Simulation summary

compound; symmetry; system; theory; remark; result
a-In-Ga-O (cation ratio In:Ga = 1:2); -; "Ga atom (with a share of the trapped electrons; neighbours O at 1.87, 1.88 and 1.92 Å; nearest metal In at 2.54 Å; 1.44 Å from the defect) at an O vacancy (charge 0; the missing O was bonded to 1 In and 2 Ga; nearest metals Ga at 1.4 Å, Ga at 2.0 Å, In at 2.1 Å, Ga at 3.4 Å and Ga at 3.4 Å)"; DFT (r2SCAN); "such values missed their lab check; a learned potential made the glass"; "⁷¹Ga quadrupolar coupling constant C_Q -16.0 MHz; quadrupolar asymmetry parameter ηQ 0.88"
the reaction SiF3I* → SiF3* + I* on Co/Si-terminated CoSi(100); -; -; RPBE//rev-vdW-DF2; -; "activation energy (Ea) relative to the adsorbed reactant state 0.34 eV; transition-state energy relative to the gas-phase reactant 0.30 eV"
the aqueous cleavage of the Si-N bond of Si(NH2)(OH)2-N(SiH3)2 (a cluster model of silicon nitride) by water; -; 3 further explicit waters, in pure water, associative path; ωB97M-V/SMD//B3LYP-D4; this method missed its lab check; "relative Gibbs energy of the pre-reactive complex (25 °C, separated reactants as zero) 19.6 kJ/mol; Gibbs energy change at 25 °C on going from the separated reactants to transition state 1 (Si-O formation accompanied by 2 H transfers) 64.9 kJ/mol; relative Gibbs energy of intermediate 1 (adduct, 25 °C, separated reactants = 0) 5.3 kJ/mol; Gibbs free energy change from the separated reactants to the second intermediate, an adduct, at 25 °C 61.8 kJ/mol; Gibbs energy ΔG of the post-reactive complex relative to the reactants at infinite separation (25 °C) -32.5 kJ/mol"
gaseous CrI2; -; -; ωB97M-V//PBE0-D3(BJ); -; ground-state multiplicity 5
an extra O atom in amorphous Ta50N32O18; -; mean over cells, without zero-point energy; DFT (r2SCAN); "not checked against measurements; the chain of hops may not join up in DFT; exchange with the host's own atoms wasn't searched, and may be easier; for H in metallic glasses such barriers are mostly above the measured ones; a learned potential made the glass"; "Ea,perm (per atom, vs. triplet O2 gas) -1.86 eV; activation barrier for diffusion 2.43 eV"
Cu self-diffusion along the Σ3 (111)[1-10] symmetric tilt grain boundary in fcc Cu; -; -; DFT (r2SCAN); this method missed its lab check; "migration activation energy of Cu monovacancies along [1-10] 0.77 eV; migration activation energy of Cu monovacancies along [11-2] 0.77 eV; Cu SIA migration energy along [1-10] 0.11 eV; Cu SIA migration energy along [11-2] 0.11 eV"
gas-phase reaction Ir(thd)(C2H4)2 → Ir(thd)(C2H4) + C2H4; -; thd: 2,2,6,6-tetramethyl-3,5-heptanedionato; a collision-limit estimate on r2SCAN-D4//PBE0-D3(BJ); not checked against measurements; "log10 of an upper bound on the high-pressure rate constant in s⁻¹ at 200 °C -7.1; log10 of an upper bound on the high-pressure rate constant in s⁻¹ at 300 °C -2.5; log10 of an upper bound on the high-pressure rate constant in s⁻¹ at 400 °C 0.7"
post-reactive complex for CH3CH2OH + Si(OCH3)(OSiH3)3 → CH3OH + Si(OSiH3)3(OCH2CH3) (gas phase); -; "singlet; second reactant: a molecular model of a methoxy group; surface modeled: silica"; PW6B95-D3(BJ)//ωB97X-D3(BJ); not checked against measurements; ΔH(298 K) relative to separated reactants -34.2 kJ/mol
gaseous MoCpCl; -; name: chloro(cyclopentadienyl)molybdenum; PBE0-D3(BJ)//ωB97X-D3(BJ); not checked against measurements; "vertical ionization energy 6.67 eV; adiabatic ionization energy 6.50 eV; vertical electron affinity (VEA) 0.68 eV; adiabatic electron affinity EA_ad 0.74 eV; negative-ion vertical detachment energy 0.73 eV"
antipolar o-HfO2 (Pbca) with Si substituted at 12.5% of the cation sites; -; stress-free, one quasi-random Hf28Si4O64 cell; HSE06 on r2SCAN+rVV10 geometries; not checked against measurements; calculated bandgap energy (counting any defect levels) 5.47 eV
HCN on Si-terminated NiSi2(111); -; -; detailed balance with unit sticking on optB88-vdW//rev-vdW-DF2; the same calculation in rev-vdW-DF2 missed its lab check on binding energies; "lg(k_des/s⁻¹) at T = 200 °C 8.2; lg(k_des/s⁻¹) at T = 300 °C 9.7; lg(k_des/s⁻¹) at T = 400 °C 10.7"
Cl on the Cu site at the (112)[1-10] symmetric tilt grain boundary in θ-CuAl2; -; one solute atom per 0.83 nm²; DFT-PBEsol; "not checked against measurements; the solute relaxes over 1 Å off that site"; solute binding energy at the most stable site relative to a substitutional site in bulk CuAl2, negative if bound -1.55 eV
LaRu2Si2; I4/mmm, #139; r2SCAN structure; PBEsol + Boltzmann transport with a constant relaxation time; "the same calculation in r2SCAN missed its lab check on Hall coefficients for a constant mean free path; so anisotropic that a polycrystal's value can lie far from the mean"; "normal Hall coefficient at 295 K (low field along a, negative for n-type conduction) 3.39 ×10⁻¹⁰ m³/C; 295 K low-field ordinary Hall coefficient (B along c, electrons negative, holes positive) 6.00 ×10⁻¹⁰ m³/C; ordinary RH at 295 K (low-field limit, directional average, negative if electron-like) 4.26 ×10⁻¹⁰ m³/C"
HfSiO4 (amorphous); -; reaction Si-O + H2 → Si-H + H-O of one molecule with one Si-O bond, at one 1.59 Å bond picked for a low transition state, with the attacked Si bonded to 4 O, and the leaving O to 1 Si and 1 Hf at an angle of 103° to the bond, before the molecule comes; r2SCAN+rVV10; a learned potential made the glass; "net atomic charge on the attacked Si (Bader) 3.23 e; Bader effective charge of the departing O atom -1.45 e"
the reaction SiH3Cl* → SiH3* + Cl* on Co/Si-terminated CoSi2(110); -; -; harmonic transition-state theory on rev-vdW-DF2; "this method missed its lab check on barriers; it probably has a faster way to split"; "log10 of the forward rate coefficient in s⁻¹ at 200 °C 7.8; log10 of the forward rate coefficient in s⁻¹ at 300 °C 8.7; log10 of the forward rate coefficient in s⁻¹ at 400 °C 9.3; log10 kb (s⁻¹ per site, unit coverages) at 300 °C 1.7; log10 of the reactive sticking coefficient at 300 °C -3.2"
the reaction Al(N(CH3)2)3F* → Al(N(CH3)2)3* + F* on Al-terminated Al3Ta(110); -; -; r2SCAN+rVV10//rev-vdW-DF2; this method puts whole depositions too far uphill; reaction energy E_rxn, non-interacting separate adsorbates -0.12 eV
dissociation of gaseous ReO3Cl⁺ into ReO3 and Cl⁺; -; -; ωB97M-V//ωB97X-D3(BJ); not checked against measurements; energy of dissociation at 0 K 5.12 eV
the gas-phase dissociation TeO2Cl → TeOCl + O; -; -; r2SCAN-D4//ωB97X-D3(BJ); not checked against measurements; bond dissociation energy at 0 K 2.54 eV
isolated slab with 8 metal-atom layers built from bulk ferroelectric Pca21 HfO2 in the (110) orientation; -; polar axis c, bare; r2SCAN+rVV10; this method missed its lab check; "percentage change from bulk in the separation of cation layers 1 and 2 (labelled from the surface inwards, mean of upper and lower faces) -17.5 %; percentage change from bulk in the separation of cation layers 2 and 3 (labelled from the surface inwards, mean of upper and lower faces) 7.8 %; percentage change from bulk in the separation of cation layers 3 and 4 (labelled from the surface inwards, mean of upper and lower faces) -5.7 %; percentage change from bulk in the separation of cation layers 4 and 5 (labelled from the surface inwards, mean of upper and lower faces) 3.3 %"
an O vacancy in a stack of monoclinic HfO2(010) between TiN(001) electrodes; -; 2.2 Å from the electrode's outer plane at interface 2, at a site bonded to 4 Hf + 1 Ti, 9.4×10¹³ per cm²; hybrid DFT (HSE06); "one site in one model; not checked against measurements"; "formation energy at the Fermi energy of the electrode, using the O2 molecule as the chemical potential reference 5.76 eV; scavenging reaction energy, this site's O to an inner N site of the electrode with the N pushed interface-ward or into the interface, negative if favorable 6.13 eV; energy cost of moving oxygen from this site into an existing nitrogen vacancy in the electrode (negative when favourable) 1.75 eV; energy to move O from this site to the nearer interface (negative if favorable) -0.03 eV"
the reaction CH3NH2* → CH3NH* + H* on Mo(110); -; -; optB88-vdW//rev-vdW-DF2; the same calculation in rev-vdW-DF2 missed its lab check; "activation energy (Ea) relative to the adsorbed reactant state 0.80 eV; transition-state energy relative to the gas-phase reactant -0.50 eV"
antipolar orthorhombic (Pbca) Hf0.5Zr0.5O2 with Al on 3.12% of the cation sites and F on 1.56% of the anion sites; -; stress-free, one quasi-random Zr16Hf15AlO63F cell; r2SCAN+rVV10; -; "O effective coordination number 3.4; mean O bond length 2.131 Å; F effective coordination number 2.7; mean F bond length 2.235 Å"
fourth transition state in the aqueous cleavage of the Si-N bond of Si(NH2)3-N(SiH3)2 (a cluster model of silicon nitride) by water (helped by NH4⁺); -; "3 further explicit waters, etchant at 1 mol/L, associative path; at this point: 2 H transfers"; B3LYP-D4/C-PCM; -; "Si(central)–N(leaving) bond length 1.826 Å; imaginary frequency (absolute value) 1023 cm-1"
bare Pt(111) versus amorphous SiO2 with 4.1 OH per nm²; -; "initial uptake of HfCl4 after the inhibitor acetylacetone (enol) (100 Pa; a full layer wherever it stays), precursor at 10 Pa"; transition-state theory on optB88-vdW//r2SCAN+rVV10 (no better than guessing on published processes); "r2SCAN+rVV10 missed its lab check on sticking probabilities; first steps on ideal surfaces, not a film's selectivity; one patch of a glass that a learned potential made; the slab has a lower form; this approach missed its lab check on selectivity"; "log10 of the uptake selectivity for Pt(111) over SiO2 (ratio of rates) at 150 °C -0.6; log10 of the uptake selectivity for Pt(111) over SiO2 (ratio of rates) at 250 °C -1.2; log10 of the uptake selectivity for Pt(111) over SiO2 (ratio of rates) at 350 °C -1.6"